Crystal	Symmetry	Functional	Volume per atom [Å^3/atom]
rhombohedral Lu$_{2}$SbBi	R$\bar{3}$m	MACE-MPA-0 (machine-learned potential)	29